DFT results

orthorhombic Ti3Ir4Al (Pmma, no. 51) by DFT-r2SCAN → ⟨q_Bader⟩(Ti) 1.57 e, ⟨q_Bader⟩(Ir) -1.69 e, ⟨q_Bader⟩(Al) 2.06 e
Mg2PdCu (P4/mmm) by DFT-r2SCAN → optical absorption per unit volume of a small spherical particle in water between 400 and 700 nm 25 μm²/μm³, optical absorption per unit volume of a small spherical particle in water between 700 and 1350 nm 1.6 μm²/μm³
triclinic C9H6EuN3O7 (P-1, no. 2) by r²SCAN+rVV10 → hole mass 12° off [01−1] 4.6 mₑ, hole mass 22° off [111] 14 mₑ
monoclinic Au8In3 (C2/m, no. 12) by DFT-r2SCAN → maximum ρλ over the transport axes 12.4 ×10⁻¹⁶ Ω m²